Computed values

Q: What does HSE06 on r²SCAN geometries give for Ti_Si at a 30° Si-core Shockley partial on the (0001) basal plane of SiC (space group P63mc) (4H polytype, Burgers vector 1/3⟨1-100⟩, line along ⟨11-20⟩, glide plane (0001), core structure: glide set, with its core atoms paired along the line, one defect per 12.3 Å of line) (remark: not checked against measurements)?
A: The most stable charge state (at the core, Fermi level at mid-gap) is 0.00 e, the most stable charge state (in the bulk, Fermi level at mid-gap) is 0.00 e, the transition level above the bulk valence band (+2/0, at the core) is 0.79 eV, the transition level above the bulk valence band (0/-1, at the core) is 2.55 eV and the transition level above the bulk valence band (0/-1, in the bulk) is 3.00 eV.

Q: What does HSE06 on r²SCAN geometries give for Fe on Si's site at the Lomer edge dislocation in Si (space group Fd-3m) (Burgers vector 1/2⟨110⟩, line along ⟨110⟩, glide plane (001), core structure: 5/7 ring, one defect per 15.4 Å of line) (remark: not checked against measurements; the crystal between the cell's cores is strongly sheared)?
A: The most stable charge state (at the core, Fermi level at mid-gap) is -1 e, the most stable charge state (in the bulk, Fermi level at mid-gap) is -1 e, the transition level above the bulk valence band (0/-1, at the core) is 0.41 eV, the transition level above the bulk valence band (-1/-2, at the core) is 0.74 eV, the transition level above the bulk valence band (+1/0, in the bulk) is 0.11 eV and the transition level above the bulk valence band (0/-1, in the bulk) is 0.40 eV.

Q: What does PBEsol on r²SCAN geometries give for an extra Mo atom in borosilicate glass with four B to 15 Si (Fermi level at mid-gap) (remark: not checked against measurements; the glass is a bond-switching model)?
A: The most stable charge state is 1 e.

Task: estimate the PBEsol on r²SCAN geometries result for an interstitial Bi atom in fluorinated silicate glass (SiOF) containing 7% F (midgap Fermi level) (remark: not checked against measurements; the glass is a bond-switching model).
Answer: most stable charge state 1 e

Q: What does DD-PBE0 on r²SCAN geometries give for an excess K atom in borophosphosilicate glass with B/Si = 3/14 and P/Si = 2/14 (midgap Fermi level) (remark: not checked against measurements; the glass is a bond-switching model)?
A: The most stable charge state is 1 e.